Relaxed structures from a DFT study of these cases:
- tetrakis(dimethylamido)hafnium adsorbed on a full inhibitor layer of CF3C2H4SH (bound by CF3C2H4SH → C3H4SF3* + ½ H2; 6.1 per nm²) on bare W(110)
- the reaction Hf(NMe2)4 → C8H23HfN4* + H* (by C-H scission; Hf(NMe2)4 = tetrakis(dimethylamido)hafnium) at a full inhibitor layer of CF3C2H4SH (bound by CF3C2H4SH → C3H4SF3* + ½ H2; 6.1 per nm²) on bare W(110)
- the reaction Hf(NMe2)4 → Hf(NMe2)3* + NMe2* (Hf(NMe2)4 = tetrakis(dimethylamido)hafnium) at a full inhibitor layer of CF3C2H4SH (bound by CF3C2H4SH → C3H4SF3* + ½ H2; 6.1 per nm²) on bare W(110)
- the reaction [C3H4F3S]* + Hf(NMe2)4 → NMe2* + [C3H4F3S]Hf(NMe2)3 (Hf(NMe2)4 = tetrakis(dimethylamido)hafnium) at a full inhibitor layer of CF3C2H4SH (bound by CF3C2H4SH → C3H4SF3* + ½ H2; 6.1 per nm²) on bare W(110)
- tetrakis(dimethylamido)hafnium adsorbed on a full inhibitor layer of CF3C2H4SH (bound by CF3C2H4SH → C3H4SF3* + ½ H2; 6.1 per nm²), less one molecule per cell, on bare W(110)
- the reaction Hf(NMe2)4 → C8H23HfN4* + H* (by C-H scission; Hf(NMe2)4 = tetrakis(dimethylamido)hafnium) at a full inhibitor layer of CF3C2H4SH (bound by CF3C2H4SH → C3H4SF3* + ½ H2; 6.1 per nm²), less one molecule per cell, on bare W(110)
- the reaction Hf(NMe2)4 → Hf(NMe2)3* + NMe2* (Hf(NMe2)4 = tetrakis(dimethylamido)hafnium) at a full inhibitor layer of CF3C2H4SH (bound by CF3C2H4SH → C3H4SF3* + ½ H2; 6.1 per nm²), less one molecule per cell, on bare W(110)
- the reaction [C3H4F3S]* + Hf(NMe2)4 → NMe2* + [C3H4F3S]Hf(NMe2)3 (Hf(NMe2)4 = tetrakis(dimethylamido)hafnium) at a full inhibitor layer of CF3C2H4SH (bound by CF3C2H4SH → C3H4SF3* + ½ H2; 6.1 per nm²), less one molecule per cell, on bare W(110)

They can include metastable forms and reference structures, such as a clean host or a free molecule. Learned potentials proposed many of the starting structures, and made any amorphous part.

A slab (C32F24H56HfN4S8W84), relaxed in r2SCAN+rVV10 with the first 42 atoms held:
209
Lattice="12.9382 0 0 -5.9863 11.47 0 0 0 32.5" pbc="T T F"
W 3.862 0.273 6
W 11.586 0.819 6
W 6.373 1.365 6
W 1.159 1.912 6
W 8.883 2.458 6
W 3.669 3.004 6
W -1.545 3.55 6
W 6.179 4.096 6
W 0.965 4.643 6
W 8.69 5.189 6
W 3.476 5.735 6
W -1.738 6.281 6
W 5.986 6.827 6
W 0.772 7.374 6
W 8.497 7.92 6
W 3.283 8.466 6
W -1.931 9.012 6
W 5.793 9.558 6
W 0.579 10.104 6
W -4.635 10.651 6
W 3.09 11.197 6
W 0 0 8.235
W 7.724 0.546 8.235
W 2.51 1.092 8.235
W 10.235 1.639 8.235
W 5.021 2.185 8.235
W -0.193 2.731 8.235
W 7.531 3.277 8.235
W 2.317 3.823 8.235
W 10.042 4.37 8.235
W 4.828 4.916 8.235
W -0.386 5.462 8.235
W 7.338 6.008 8.235
W 2.124 6.554 8.235
W -3.09 7.101 8.235
W 4.635 7.647 8.235
W -0.579 8.193 8.235
W 7.145 8.739 8.235
W 1.931 9.285 8.235
W -3.283 9.832 8.235
W 4.441 10.378 8.235
W -0.772 10.924 8.235
W 0.793 7.36 10.44
W -4.652 10.663 10.444
W 3.84 0.267 10.476
W 11.581 0.821 10.474
W 6.369 1.343 10.472
W 1.168 1.925 10.488
W 8.875 2.458 10.473
W 3.682 3.004 10.462
W -1.558 3.547 10.488
W 6.174 4.095 10.461
W 0.964 4.636 10.468
W 8.696 5.188 10.476
W 3.48 5.727 10.495
W -1.741 6.296 10.454
W 5.995 6.827 10.467
W 8.508 7.924 10.475
W 3.276 8.468 10.466
W -1.93 9.028 10.467
W 5.786 9.54 10.478
W 0.564 10.117 10.474
W 3.1 11.21 10.477
W 2.504 1.06 12.616
W 5.011 2.157 12.642
W -0.177 2.684 12.648
W 7.519 3.272 12.647
W 10.056 4.405 12.639
W 4.848 4.915 12.623
W 7.351 5.995 12.649
W 2.146 6.569 12.628
W -0.55 8.159 12.592
W 7.177 8.756 12.616
W 1.956 9.292 12.648
W 4.432 10.376 12.632
W 0.02 0.002 12.65
W 7.7 0.525 12.673
W -0.374 5.472 12.653
W -3.078 7.076 12.664
W -3.309 9.843 12.664
W 10.238 1.638 12.766
W 2.336 3.848 12.775
W 4.649 7.632 12.751
W -0.762 10.94 12.775
S 0.548 4.109 14.445
S -2.061 8.667 14.363
S 9.045 3.113 14.542
S 4.107 3.423 14.524
S 6.375 7.4 14.487
S 11.127 0.212 14.562
S 2.849 8.016 14.555
S 0.672 11.139 14.745
H 0.953 6.911 15.582
H 10.394 4.817 15.684
H 4.673 5.527 15.671
H 5.978 4.321 15.765
H 8.649 5.112 15.83
H 7.187 9.321 15.755
C 9.431 4.354 15.91
C 4.903 4.479 15.874
H 2.468 6.043 15.927
C 1.991 7.025 15.902
H 9.288 0.517 16.049
H 5.144 1.061 16.022
H 6.763 1.798 15.954
C 6.577 8.457 16.021
H 3.739 10.264 15.992
C 6.214 0.866 16.107
H 0.399 1.522 16.071
C 4.13 11.277 16.097
H 1.99 2.261 16.205
C 0.349 3.675 16.237
C -1.798 8.536 16.202
H 5.553 8.781 16.217
H -0.717 8.625 16.314
H -0.724 3.694 16.422
H -2.099 7.521 16.468
C 0.956 2.326 16.559
H 0.81 4.485 16.804
H -3.605 9.588 16.794
H -2.162 10.594 16.778
C -2.533 9.591 17.002
H 8.215 7.494 17.072
H 10.145 2.802 17.234
C 9.425 3.623 17.236
C 4.362 4.006 17.207
H 6.678 6.655 17.207
C 7.138 7.641 17.165
C 2.119 7.762 17.221
H 1.681 8.762 17.153
H 11.425 0.988 17.334
H 3.285 4.163 17.275
C 4.994 11.464 17.325
C 6.58 0.164 17.404
H 4.55 2.943 17.356
H 0.15 10.638 17.437
H 5.814 10.748 17.351
H 7.657 0.034 17.488
H 8.443 3.2 17.458
H 3.163 7.876 17.521
C 0.972 2.073 18.048
F 0.094 6.872 18.061
F -1.908 5.056 18.215
F 1.295 0.796 18.314
C 1.409 7.031 18.329
C 9.799 4.521 18.385
C 4.97 4.733 18.375
F 6.322 4.692 18.357
F 4.641 6.048 18.367
F 8.947 5.555 18.517
F 1.907 5.781 18.499
C 6.875 8.309 18.49
C -2.355 9.34 18.485
C 6.124 0.871 18.647
F -0.234 2.309 18.62
F 7.482 9.52 18.553
C 4.241 11.335 18.627
F 4.775 1.022 18.666
F 6.648 2.113 18.744
F 1.855 2.857 18.691
F 5.556 8.544 18.677
F 3.438 10.249 18.658
F 9.422 0.936 18.842
F -2.867 8.145 18.842
F -1.048 9.321 18.836
F -2.944 10.276 19.233
F 9.808 3.856 19.548
F 4.566 4.228 19.544
F 7.301 7.588 19.526
F 1.511 7.665 19.5
F 5.073 11.255 19.67
F 6.465 0.209 19.756
H 0.058 4.859 20.026
H 2.81 1.092 20.501
H -5.18 11.035 20.63
H 2.466 4.991 20.918
C -0.235 4.917 21.084
H 11.371 1.964 21.225
H -1.205 4.425 21.184
H -0.376 5.983 21.321
C 2.736 1.18 21.592
C -5.159 11.189 21.716
H 3.126 2.168 21.866
H 9.915 2.666 21.942
N 0.746 4.305 21.949
C 2.009 5.01 21.917
H 3.41 0.427 22.027
H 10.251 0.93 22.113
N 1.375 1.013 22.064
C 10.714 1.928 22.105
H -4.561 10.371 22.146
H 6.759 11.092 22.092
H 1.884 6.068 22.194
H 2.72 4.567 22.621
Hf 0.486 2.568 23.023
N 11.461 2.189 23.32
C 10.634 2.136 24.502
H 9.824 2.879 24.465
H 10.163 1.149 24.622
H 2.92 1.316 24.707
N 1.473 2.822 24.775
H 0.172 4.443 25.114
C 2.612 2.144 25.347
H 11.232 2.331 25.395
H 3.47 2.822 25.47
C 1.025 3.938 25.586
H 1.815 4.691 25.72
H 2.381 1.734 26.342
H 0.702 3.614 26.586

A slab (C24F24H32S8W84), relaxed in r2SCAN+rVV10 with the first 42 atoms held:
172
Lattice="12.9382 0 0 -5.9863 11.47 0 0 0 27.5" pbc="T T F"
W 3.862 0.273 6
W 11.586 0.819 6
W 6.373 1.365 6
W 1.159 1.912 6
W 8.883 2.458 6
W 3.669 3.004 6
W -1.545 3.55 6
W 6.179 4.096 6
W 0.965 4.643 6
W 8.69 5.189 6
W 3.476 5.735 6
W -1.738 6.281 6
W 5.986 6.827 6
W 0.772 7.374 6
W 8.497 7.92 6
W 3.283 8.466 6
W -1.931 9.012 6
W 5.793 9.558 6
W 0.579 10.104 6
W -4.635 10.651 6
W 3.09 11.197 6
W 0 0 8.235
W 7.724 0.546 8.235
W 2.51 1.092 8.235
W 10.235 1.639 8.235
W 5.021 2.185 8.235
W -0.193 2.731 8.235
W 7.531 3.277 8.235
W 2.317 3.823 8.235
W 10.042 4.37 8.235
W 4.828 4.916 8.235
W -0.386 5.462 8.235
W 7.338 6.008 8.235
W 2.124 6.554 8.235
W -3.09 7.101 8.235
W 4.635 7.647 8.235
W -0.579 8.193 8.235
W 7.145 8.739 8.235
W 1.931 9.285 8.235
W -3.283 9.832 8.235
W 4.441 10.378 8.235
W -0.772 10.924 8.235
W 0.792 7.361 10.44
W -4.652 10.663 10.444
W 3.839 0.267 10.475
W 11.58 0.819 10.474
W 6.37 1.343 10.471
W 1.168 1.924 10.488
W 8.875 2.459 10.473
W 3.683 3.004 10.461
W -1.557 3.546 10.487
W 6.176 4.096 10.46
W 0.963 4.637 10.468
W 8.697 5.189 10.475
W 3.48 5.727 10.493
W -1.741 6.296 10.454
W 5.994 6.828 10.467
W 8.508 7.925 10.476
W 3.274 8.468 10.467
W -1.93 9.028 10.468
W 5.786 9.54 10.478
W 0.565 10.117 10.474
W 3.1 11.21 10.476
W 2.502 1.057 12.616
W 5.012 2.157 12.639
W -0.179 2.683 12.645
W 7.521 3.273 12.647
W 10.056 4.406 12.638
W 4.849 4.916 12.621
W 2.144 6.569 12.627
W -0.556 8.162 12.594
W 7.176 8.757 12.616
W 4.429 10.375 12.631
W 0.019 0.004 12.652
W 7.7 0.525 12.672
W -0.375 5.472 12.652
W 7.351 5.997 12.651
W -3.08 7.075 12.664
W 1.955 9.292 12.653
W -3.307 9.843 12.666
W 10.239 1.639 12.769
W 2.34 3.847 12.773
W 4.648 7.635 12.753
W -0.763 10.941 12.769
S 0.557 4.105 14.44
S -2.073 8.657 14.37
S 9.053 3.112 14.54
S 4.118 3.434 14.517
S 6.375 7.4 14.488
S 11.127 0.204 14.561
S 2.84 7.993 14.559
S 0.667 11.139 14.739
H 0.958 6.872 15.595
H 10.419 4.796 15.688
H 4.687 5.53 15.666
H 5.982 4.315 15.772
H 8.677 5.102 15.846
H 7.174 9.319 15.761
H 6.755 1.797 15.946
C 9.454 4.339 15.917
C 4.908 4.48 15.873
H 2.483 6.022 15.94
C 1.995 6.998 15.915
H 9.286 0.483 16.042
H 5.135 1.062 16.006
H 0.422 1.483 15.986
C 6.574 8.448 16.027
H 3.758 10.237 15.986
C 6.204 0.866 16.096
H 2.021 2.206 16.112
C 4.136 11.254 16.095
C 0.39 3.63 16.219
C -1.816 8.54 16.207
H 5.548 8.76 16.229
H -0.734 8.619 16.32
H -0.679 3.649 16.427
C 0.995 2.267 16.487
H -2.124 7.528 16.48
H 0.866 4.421 16.8
H -3.615 9.607 16.8
H -2.166 10.602 16.777
C -2.543 9.603 17.004
H 8.225 7.499 17.075
H 10.161 2.774 17.229
C 9.451 3.603 17.241
C 4.351 4.017 17.203
H 6.697 6.644 17.207
C 7.147 7.634 17.167
C 2.113 7.74 17.232
H 1.682 8.742 17.151
H 11.422 0.974 17.334
H 3.274 4.175 17.256
C 4.987 11.452 17.331
C 6.564 0.164 17.394
H 4.536 2.956 17.365
H 0.129 10.642 17.431
H 5.804 10.733 17.379
H 7.64 0.031 17.48
H 8.466 3.19 17.47
H 3.152 7.849 17.545
C 1.035 1.969 17.967
F 0.068 6.87 18.035
F 1.321 0.676 18.188
F -1.855 5.013 18.204
F 4.62 6.078 18.321
C 1.376 7.028 18.338
C 9.846 4.496 18.389
F 6.298 4.717 18.368
C 4.945 4.761 18.368
F 9.006 5.543 18.518
C 6.877 8.295 18.498
C -2.361 9.351 18.488
C 6.108 0.883 18.632
F 4.759 1.028 18.65
F -0.148 2.231 18.57
F 1.96 2.703 18.61
F 1.86 5.78 18.55
F 7.489 9.501 18.577
C 4.21 11.341 18.62
F 6.627 2.13 18.709
F 5.558 8.538 18.675
F 3.425 10.24 18.655
F 9.364 0.931 18.782
F -2.876 8.157 18.842
F -1.05 9.323 18.828
F -2.939 10.288 19.238
F 4.522 4.285 19.536
F 7.289 7.558 19.526
F 1.451 7.689 19.493
F 9.856 3.837 19.55
F 6.456 0.235 19.744
F 5.013 11.305 19.682

A slab (C24F24H32S8W84), relaxed in r2SCAN+rVV10 with the first 42 atoms held:
172
Lattice="12.9382 0 0 -5.9863 11.47 0 0 0 27.5" pbc="T T F"
W 3.862 0.273 6
W 11.586 0.819 6
W 6.373 1.365 6
W 1.159 1.912 6
W 8.883 2.458 6
W 3.669 3.004 6
W -1.545 3.55 6
W 6.179 4.096 6
W 0.965 4.643 6
W 8.69 5.189 6
W 3.476 5.735 6
W -1.738 6.281 6
W 5.986 6.827 6
W 0.772 7.374 6
W 8.497 7.92 6
W 3.283 8.466 6
W -1.931 9.012 6
W 5.793 9.558 6
W 0.579 10.104 6
W -4.635 10.651 6
W 3.09 11.197 6
W 0 0 8.235
W 7.724 0.546 8.235
W 2.51 1.092 8.235
W 10.235 1.639 8.235
W 5.021 2.185 8.235
W -0.193 2.731 8.235
W 7.531 3.277 8.235
W 2.317 3.823 8.235
W 10.042 4.37 8.235
W 4.828 4.916 8.235
W -0.386 5.462 8.235
W 7.338 6.008 8.235
W 2.124 6.554 8.235
W -3.09 7.101 8.235
W 4.635 7.647 8.235
W -0.579 8.193 8.235
W 7.145 8.739 8.235
W 1.931 9.285 8.235
W -3.283 9.832 8.235
W 4.441 10.378 8.235
W -0.772 10.924 8.235
W -4.648 10.661 10.432
W 3.845 0.271 10.47
W 11.583 0.823 10.466
W 6.372 1.351 10.471
W 1.168 1.926 10.492
W 8.875 2.466 10.459
W 3.683 3.011 10.468
W -1.544 3.553 10.478
W 6.174 4.095 10.467
W 0.958 4.644 10.472
W 8.694 5.186 10.475
W 3.471 5.715 10.485
W -1.745 6.288 10.466
W 5.986 6.822 10.464
W 0.783 7.37 10.466
W 8.501 7.922 10.474
W 3.26 8.47 10.458
W -1.927 9.021 10.467
W 5.792 9.55 10.468
W 0.57 10.119 10.484
W 3.097 11.199 10.467
W 2.515 1.043 12.611
W 10.258 1.622 12.643
W 5.032 2.174 12.629
W 7.352 6.005 12.645
W 4.652 7.639 12.621
W -0.583 8.177 12.612
W 7.164 8.739 12.642
W -3.298 9.832 12.636
W 4.451 10.358 12.634
W -5.95 11.456 12.645
W 7.737 0.536 12.659
W -0.177 2.708 12.651
W 7.557 3.265 12.672
W 10.049 4.389 12.692
W 4.833 4.919 12.656
W -0.402 5.474 12.659
W 2.132 6.576 12.689
W -3.089 7.083 12.677
W 1.975 9.264 12.705
W -0.749 10.95 12.736
W 2.319 3.848 12.758
S -2.204 8.657 14.407
S 11.235 0.353 14.464
S 4.043 3.444 14.48
S 0.575 4.157 14.494
S 6.163 7.295 14.456
S 8.948 3.382 14.689
S 0.702 11.13 14.684
S 2.366 7.932 14.765
H 8.464 5.574 15.631
H 0.35 6.957 15.747
H 6.857 1.831 15.791
F 3.225 0.138 15.908
H 0.41 8.729 15.926
H 0.833 2.317 16.027
H -0.856 2.895 15.985
H 5.443 4.663 16.018
H 3.762 5.258 16.019
C 0.985 7.804 16.012
H 3.85 10.535 15.989
C 10.362 0.016 16.091
H 9.636 0.831 16.111
C 6.386 0.884 16.056
H 5.306 1.003 16.105
C 0.189 3.199 16.058
C 4.394 4.367 16.067
C 8.603 4.585 16.072
H -3.762 8.112 16.119
C 6.199 8.211 16.09
H 5.279 8.797 16.062
H 7.062 8.871 16.058
C -2.712 8.397 16.177
F -4.567 10.552 16.447
H 7.677 4.243 16.542
H -2.132 7.542 16.521
H -2.297 5.007 16.618
C -3.309 10.812 16.86
C 9.758 4.533 17.055
C -2.495 9.566 17.12
H 11.96 0.928 17.236
H 3.088 3.06 17.212
C 0.46 4.101 17.245
H 1.463 4.528 17.188
H 7.051 6.533 17.157
H -1.449 9.872 17.151
C 11.295 0.065 17.284
C 6.964 0.262 17.315
H 8.049 0.283 17.294
H 4.781 2.626 17.275
C 4.098 3.47 17.253
H 10.01 3.497 17.298
H -0.242 4.933 17.276
H 5.304 6.694 17.34
C 6.237 7.25 17.26
C 1.622 7.65 17.383
H 5.935 10.647 17.356
H 0.68 10.688 17.406
H 2.148 6.699 17.462
H 2.359 8.437 17.57
F 2.578 0.09 17.968
H -2.757 9.228 18.127
F 9.22 6.538 18.213
F -0.469 6.954 18.293
C 9.465 5.208 18.371
C 0.639 7.706 18.527
F 7.495 8.806 18.538
C 10.518 0.185 18.572
C 6.533 0.937 18.585
F 9.812 1.345 18.614
F 6.836 2.255 18.581
C 0.362 3.391 18.572
C 4.25 4.181 18.573
C 6.437 7.959 18.577
F 1.251 2.38 18.66
F 5.494 4.664 18.743
F 3.41 5.252 18.657
F 0.183 8.962 18.746
F 3.622 10.662 18.706
F 5.192 0.844 18.757
F -0.859 2.847 18.756
F 5.359 8.709 18.891
F 8.384 4.687 18.969
F -2.443 5.108 19.22
F 11.31 0.158 19.643
F 3.972 3.385 19.604
F 0.593 4.226 19.589
F 6.641 7.11 19.585
F 7.106 0.396 19.663
F 1.177 7.277 19.668

A slab (C32F24H56HfN4S8W84), relaxed in r2SCAN+rVV10 with the first 42 atoms held:
209
Lattice="12.9382 0 0 -5.9863 11.47 0 0 0 32.5" pbc="T T F"
W 3.862 0.273 6
W 11.586 0.819 6
W 6.373 1.365 6
W 1.159 1.912 6
W 8.883 2.458 6
W 3.669 3.004 6
W -1.545 3.55 6
W 6.179 4.096 6
W 0.965 4.643 6
W 8.69 5.189 6
W 3.476 5.735 6
W -1.738 6.281 6
W 5.986 6.827 6
W 0.772 7.374 6
W 8.497 7.92 6
W 3.283 8.466 6
W -1.931 9.012 6
W 5.793 9.558 6
W 0.579 10.104 6
W -4.635 10.651 6
W 3.09 11.197 6
W 0 0 8.235
W 7.724 0.546 8.235
W 2.51 1.092 8.235
W 10.235 1.639 8.235
W 5.021 2.185 8.235
W -0.193 2.731 8.235
W 7.531 3.277 8.235
W 2.317 3.823 8.235
W 10.042 4.37 8.235
W 4.828 4.916 8.235
W -0.386 5.462 8.235
W 7.338 6.008 8.235
W 2.124 6.554 8.235
W -3.09 7.101 8.235
W 4.635 7.647 8.235
W -0.579 8.193 8.235
W 7.145 8.739 8.235
W 1.931 9.285 8.235
W -3.283 9.832 8.235
W 4.441 10.378 8.235
W -0.772 10.924 8.235
W 3.844 0.274 10.466
W 11.588 0.822 10.482
W 6.369 1.363 10.474
W 1.163 1.915 10.469
W 8.884 2.461 10.467
W 3.671 3.011 10.471
W -1.545 3.553 10.48
W 6.176 4.098 10.46
W 0.951 4.643 10.46
W 8.688 5.179 10.475
W 3.472 5.726 10.473
W -1.744 6.288 10.467
W 5.983 6.821 10.471
W 0.776 7.372 10.464
W 8.504 7.925 10.474
W 3.266 8.467 10.46
W -1.931 9.024 10.477
W 5.792 9.546 10.468
W 0.573 10.116 10.467
W -4.646 10.66 10.466
W 3.1 11.2 10.469
W 2.525 1.068 12.636
W 5.035 2.181 12.621
W 7.347 5.999 12.64
W -3.088 7.07 12.633
W 4.655 7.629 12.639
W -0.58 8.181 12.624
W 7.159 8.729 12.643
W 7.722 0.537 12.665
W 10.277 1.609 12.659
W -0.162 2.723 12.668
W 7.555 3.252 12.668
W 2.35 3.825 12.652
W 10.036 4.381 12.695
W 4.852 4.911 12.66
W -0.374 5.444 12.675
W 2.13 6.549 12.672
W 1.963 9.261 12.665
W -3.294 9.825 12.702
W 4.451 10.356 12.65
W -0.743 10.941 12.687
W -5.96 11.443 12.662
H -4.25 11.279 13.806
S 3.87 3.597 14.535
S 6.197 7.392 14.509
S -2.169 8.521 14.452
S 10.972 0.299 14.605
S 8.87 3.387 14.696
S 0.225 4.15 14.657
S 2.472 7.961 14.683
S 0.6 11.149 14.687
H 5.021 1.151 15.814
H -2.329 6.541 15.757
H 6.685 1.791 15.932
H 7.215 4.676 15.909
H 8.762 5.531 15.895
H 4.06 5.653 15.876
H 0.617 6.888 15.893
H 0.547 8.68 15.927
H 3.316 10.548 15.926
C 6.064 0.896 16.007
H 9.112 0.852 16.028
H -1.782 4.587 15.994
C 8.293 4.562 16.041
H -3.772 7.557 15.986
C -2.681 7.551 15.966
C 1.188 7.806 16.046
C 9.822 0.024 16.082
H -1.348 2.861 16.053
C -0.962 3.88 16.102
C 3.733 4.643 16.125
C 6.149 8.404 16.121
H 5.159 8.862 16.073
H 6.923 9.171 16.064
H 2.656 4.657 16.315
H 1.659 0.878 16.696
F -2.92 10.276 16.957
H -1.035 8.402 17.062
H 4.496 2.917 17.193
H 5.585 4.274 17.192
H 5.699 6.581 17.171
C -2.057 8.081 17.24
C 6.257 0.129 17.299
H 2.562 2.398 17.258
H 0.776 3.487 17.268
C 4.531 4.005 17.25
C -0.092 4.141 17.312
H 0.283 5.165 17.305
C 6.311 7.475 17.309
C 1.997 7.842 17.329
H 2.649 8.715 17.318
H -0.341 10.697 17.286
C 10.649 0.055 17.353
H 11.292 0.937 17.364
H 9.735 3.671 17.37
C 8.67 3.899 17.352
H 2.648 6.97 17.395
H 7.343 7.15 17.417
H 5.308 10.651 17.42
H 1.306 11.278 17.401
C 1.95 1.545 17.509
H 8.15 2.95 17.459
C -2.806 9.236 17.817
H -2.033 7.31 18.013
H -5.356 11.078 17.974
F -4.063 8.881 18.157
C 9.835 0.105 18.618
C 5.898 0.861 18.553
F 4.56 1.092 18.634
C 4.065 4.384 18.63
C 8.374 4.692 18.59
F 8.947 5.924 18.571
C 1.244 7.916 18.626
C 5.876 8.062 18.629
F 4.553 8.319 18.647
F 9.096 1.229 18.706
N 1.588 1.332 18.714
F 6.491 2.07 18.651
C -0.716 3.929 18.652
F 0.458 9.006 18.722
F 2.987 10.543 18.731
F -1.321 2.736 18.792
F 7.051 4.903 18.757
F 3.973 5.704 18.807
F 0.424 6.844 18.816
C 0.787 0.129 18.916
F 2.768 3.896 18.866
F 6.475 9.24 18.915
F -2.227 9.721 18.932
F -1.596 4.871 18.988
H -0.161 0.394 19.374
F 4.791 3.884 19.622
F 0.253 3.962 19.642
H -4.681 10.924 19.597
F 10.611 0.073 19.724
F 6.24 0.175 19.655
F 8.805 4.074 19.7
F 6.137 7.249 19.662
F 2.073 7.952 19.68
H 1.994 5.656 20.348
Hf 1.919 2.367 20.811
H -3.189 10.88 20.989
H -1.449 11.013 21.161
C 2.095 5.528 21.418
N 3.487 1.337 21.52
C -2.401 11.358 21.572
N 0.3 1.577 21.724
H 5.564 1.662 21.681
H 11.193 2.121 21.664
H 3.012 6.046 21.734
N 2.125 4.129 21.767
H 6.134 11.252 21.759
H -0.622 3.472 21.892
H 1.247 6.042 21.895
H -5.057 11.042 21.936
C -0.807 2.427 22.145
C 0.091 0.22 22.192
C 4.632 1.942 22.185
H 4.555 3.029 22.176
H -2.478 10.993 22.606
H 4.705 1.605 23.229
H -0.954 2.365 23.232
C 2.155 3.948 23.213
H -0.022 0.196 23.285
H 2.155 2.887 23.482
H 3.057 4.397 23.65
H 1.282 4.413 23.69
